First-principles data

Calculations on the reaction O-H* + AlHMe2 → O-AlMe2* + H2 (AlHMe2 = hydridodimethylaluminium) on methylated amorphous SiO₂ as a model for SiOCH, with 2.8 Si–CH₃ nm⁻² and 1.4 OH nm⁻² (1.45 nm² supercell, gas pressure 10 Pa) with transition-state theory on rev-vdW-DF2//r2SCAN+rVV10 (remark: this method missed its lab check on sticking probabilities; one patch of a glass that a learned potential made; the slab may have a lower form) yield an Arrhenius activation energy Ea with the adsorbed state as initial state, T = 250 °C of 0.28 eV, a log10 k_fwd (k_fwd in s⁻¹, adsorbed reactant) at 250 °C of 10.1, a log10 of the rate constant of the reverse reaction in s⁻¹ at 250 °C of -0.6 and a log10 of the reaction probability at 250 °C of 0.0.